Computed values

Q: What does transition-state theory on rev-vdW-DF2//r²SCAN+rVV10 (no better than guessing on published processes) give for the initial uptake of dicarbonyl(methylcyclopentadienyl)(nitrosyl)molybdenum with no inhibitor on amorphous Si3N4 with 4.3 NH2 and 4.3 NH per nm² versus amorphous SiO2 with 4.1 OH per nm² (precursor at 10 Pa) (remark: this method missed its lab check on sticking probabilities; first steps on ideal surfaces, not a film's selectivity; one patch of a glass that a learned potential made; the slab has a lower form; this approach missed its lab check on selectivity)?
A: The log10 of the uptake rate on Si3N4 over that on SiO2 (150 °C) is 2.5, the log10 of the uptake rate on Si3N4 over that on SiO2 (250 °C) is 1.9 and the log10 of the uptake rate on Si3N4 over that on SiO2 (350 °C) is 1.5.